Computed values

SnLa2SrO6 [R3, no. 146], 71% unlike-species pairs, R3 ordering; hybrid DFT (HSE06) (remark: doubtful: a label or description may not fit the structure that was computed); atomic volume 15.8 Å³ per atom
double perovskite AgCs2AsCl6, constrained to the Cs2AgSbCl6 lattice; DFT (PBEsol); total (electronic + ionic) dielectric constant 27.4
Fe5Co2Ni [I4/mmm], +2% biaxial strain in the (001) plane, other dimensions held; EAM (force field); strain energy 10.08 meV atom⁻¹; mean in-plane stress (negative in compression) 6.803 GPa
CCl3F3Si [C2/m, no. 12], +0.8% uniaxial strain parallel to [100]; HSE06+D3; largest Cl–ligand distance in the first coordination shell 2.010 angstrom